First-principles data

tetragonal MgScHf (No. 107) by LAK -> mean atomic volume 23.5 Å^3/atom
rhombohedral SnCd2Zn2Te5 (No. 160) by DFT-PBEsol -> electron band mass 0.69 mₑ
trigonal La4Y2O9 (No. 156) by DFT-PBEsol -> bulk modulus B_0 130 GPa
monoclinic indium orthotantalate (InTaO4) (No. 12), uniaxial [010] strain of +0.75% by RS-DDH -> calculated E_g^dir 6.510 eV